First-principles data

SrPdO<sub>3</sub> (space group No. 62) by r2SCAN+rVV10 => ΔE<sub>f</sub> -1.7 eV per atom
Cd2ZnBeTe4 (space group Pc) by PBEsol => shear modulus G 21 GPa, elastic modulus 54 GPa
Tl<sub>2</sub>LaCl<sub>5</sub> (space group No. 62) by DD-r2SCANH with spin-orbit coupling => E<sub>g</sub>^dir − E<sub>g</sub> (DD-r2SCANH) 0.00 eV
Sr<sub>2</sub>MgF<sub>6</sub> (space group No. 139) by HSE06 => calculated bandgap energy 9.0 eV
Hf<sub>3</sub>V<sub>2</sub>N<sub>6</sub>(0001) surface (space group No. 166) by PBEsol => surface energy σ 1.0 J/m²
CaLaGe<sub>3</sub>(101) surface (space group No. 63) by r2SCAN => surface energy σ 0.6 J/m²
Nd<sub>4</sub>O<sub>5</sub>Te (space group No. 164) by HSE06 (remark: without spin-orbit coupling) => n-type Fermi surface complexity factor N<sub>v</sub>*K* from HSE06 2, effective mass m* of electrons along the axis of smallest mass from the HSE06 hybrid functional 0.56 mₑ, effective mass m* of electrons along the axis of largest mass from the HSE06 hybrid functional 0.95 mₑ, smallest HSE06-calculated vertical energy difference between the electron band and the next band near the CB edge 0.35 eV, assured Fermi surface complexity factor for electrons from HSE06 2, assured electron DOS mass m<sub>de</sub> calculated with the HSE06 hybrid functional 1.03 mₑ
La<sub>8</sub>Rh<sub>7</sub> (space group No. 164) by r2SCAN => ΔE<sub>f</sub> -0.8 eV per atom
Ca2MnSnO6 (space group P21/c) by r2SCAN+U => V/N 11 Å3/atom
Bi<sub>16</sub>HgZr<sub>15</sub>O<sub>56</sub> (space group No. 1) by r2SCAN => crystallographic density D<sub>x</sub> 7.34 g/cm³
Sc<sub>2</sub>AsP (space group No. 194) by r2SCAN => crystallographic density D<sub>x</sub> 4.08 g/cm³, energy above the convex hull of competing phases 37 meV/atom, cohesive energy E<sub>c</sub> 5.18 eV per atom, DOS at the Fermi level 0.12 per eV per atom
PtCu<sub>2</sub>Au<sub>5</sub> (space group No. 123) by r2SCAN => ΔE<sub>f</sub> 0.0 eV per atom
Zn<sub>7</sub>Ge(SH)<sub>12</sub>Cl<sub>4</sub>(110) surface (space group No. 5) by r2SCAN => surface energy σ 0.3 J/m²
Pd<sub>5</sub>Pt<sub>4</sub>Bi (space group No. 139) by r2SCAN => shear modulus G 46 GPa, elastic modulus 129 GPa
PdIn<sub>3</sub> (space group No. 63) by r2SCAN => crystallographic density D<sub>x</sub> 8.63 g/cm³, energy above the convex hull of competing phases 47 meV/atom, cohesive energy E<sub>c</sub> 3.16 eV per atom, DOS at the Fermi level 0.29 per eV per atom
Cu2GaAlS4 (space group I-4) by r2SCAN => V/N 18 Å3/atom